Calculated properties

diamond cubic Si (Fd-3m), interstitial Nb, charge +2, spin 3/2, about Td symmetry; r²SCAN on HSE06 geometries (remark: sensitive to the k-mesh); integrated spin density summed over all Nb sites 1.07 electrons; integrated spin density summed over all Si sites 1.93 electrons